Calculated properties

formula & symmetry & theory & latent heat of fusion per unit volume of the cold crystal [kJ/cm³] \\
\hline
Zr5SiSb3 & P63/mcm & PET-MAD corrected by r2SCAN & 2.67 \\